Simulation summary

At the rev-vdW-DF2 level, the reaction MoO2(CH3)I* + H* → MoO2I* + CH4* on Mo(110) (remark: this method missed its lab check; the saddle is only one stage's, and another may be higher; DFT didn't follow the whole path) shows an Ea relative to separately adsorbed reactants of 0.71 eV.

According to rev-vdW-DF2, the reaction Ru(C2H5)* + O* → Ru(CH3CH)* + OH* on the Ru(10-11) surface (remark: this method missed its lab check; the barrier may be too low, as DFT didn't follow the whole path) has an Ea relative to separately adsorbed reactants of 1.47 eV.

At the r2SCAN+rVV10//rev-vdW-DF2 level, the reaction IrCp(CO)2* + O* → Ir(CO)2* + cyclo[CH(O)CHCHCHCH]* on Ir(211) (remark: the same calculation in rev-vdW-DF2 missed its lab check; a pose with a barely broken bond is lower; a much lower path may exist; only an estimate, as no saddle converged) shows an Ea relative to separately adsorbed reactants of 2.57 eV.

According to r2SCAN+rVV10//rev-vdW-DF2, the reaction Rh(hfac)(CO)2* + O* → Rh(hfac)(CO)* + CO2* on Rh(111) (hfac: hexafluoroacetylacetonate) (remark: the same calculation in rev-vdW-DF2 missed its lab check; the saddle is only one stage's, and another may be higher; DFT didn't follow the whole path; the slab's lower magnetic state isn't used) has an Ea relative to separately adsorbed reactants of 1.46 eV.